First-principles data

According to r2SCAN with semicore states, an In atom (bonded to 6 O at 2.07 to 2.62 Å) in amorphous InGaZnO4 (cooled at 270 K/ps) (defect-free, quenched sample 4) (remark: such values missed their lab check, which had only other elements; a learned potential made the glass) has a ¹¹⁵In C_Q of 323 MHz.